formula	system	theory	remark	optical effective mass for E ∥ c (pure host, rigid bands, equal electron count) [mₑ]	optical effective mass perpendicular to the c axis (undoped host, rigid bands, same electron concentration) [mₑ]
SnO2 (P42/mnm) with W on 4.17% of the Sn sites (1.1×10²¹ cm⁻³)	periodic array of neutral dopants, at the undoped r2SCAN lattice, no spin-orbit coupling	r²SCAN	the same calculation in HSE06 missed its lab check; dopant states pin the Fermi level, so the carrier count is an estimate	0.332	0.405